r²SCAN+rVV10 gives Fe-doped m-Hf0.5Zr0.5O2 (P21/c), 6.25 cat% Fe, with 1.56% compensating O vacancies (stress-free, one quasi-random Hf15Zr15Fe2O63 cell) a mean Bader charge on Fe atoms of 1.86 e, a mean Bader charge on Hf atoms of 2.72 e, a mean Bader charge on Zr atoms of 2.68 e and a mean Bader charge on O atoms of -1.34 e.